{"formula": "monoclinic HfSnS₃Te", "sg": "Cm, #8", "case": "neutral V_Hf center (5-fold site), 24-atom supercell, elemental reference states", "xc": "r2SCAN", "remark": "doubtful: it includes the strain energy of another functional's geometry", "formation energy [eV]": 6.5}
{"formula": "orthorhombic In₃Ga₃P₄As₂", "sg": "Pmm2, #25", "case": "neutral Oᵢ center, 24-atom supercell", "xc": "GW (G0W0@r2SCAN)", "computed largest Eg near the Fermi energy [eV]": 1.423, "computed occupied-unoccupied gap [eV]": 1.423}
{"formula": "CaIn2PbBr6", "sg": "R3", "case": "neutral Br vacancy (site 1 of 2), 30-atom cell, from the pure elements", "xc": "PET-OMat-S (machine-learned potential)", "formation energy [eV]": 2.9}
{"formula": "Ti3Ir4In", "sg": "P4/mmm", "case": "Hg substituting for In, 1 in 4", "xc": "PET-OMat-S (machine-learned potential)", "substitutional energy [eV]": 0.9}
{"formula": "monoclinic ZrSSe", "sg": "Pm, #6", "case": "Ta_Zr center (next to 4 S and 2 Se), substituted fraction x = 1/8", "xc": "rev-vdW-DF2", "remark": "doubtful: the moment doesn't fit the electron count, so bands are partly filled on this k-mesh", "net spin magnetisation per cell [Bohr magnetons]": 0.631, "maximum spin magnetic moment on a single atom [Bohr magnetons]": 0.216}
{"formula": "orthorhombic CaH₂F₄", "sg": "Fddd, #70", "case": "(010) face, t_film = 12.6 Å", "xc": "PET-MAD-S 1.6 (machine-learned potential)", "specific surface energy [J m⁻²]": 0.5}
{"formula": "rhombohedral Ti₅In₂N₃", "sg": "R3̄m, #166", "case": "Pb_In center, substituted fraction x = 1/8", "xc": "r2SCAN-L", "remark": "doubtful: it includes the strain energy of another functional's geometry", "substitutional energy [eV]": 0.8}
{"formula": "AgInPtO4", "sg": "Imma", "case": "Au substituting for Ag, 1 in 4", "xc": "r2SCAN-L", "computed largest Eg near the Fermi energy [eV]": 0.658, "computed occupied-unoccupied gap [eV]": 0.658}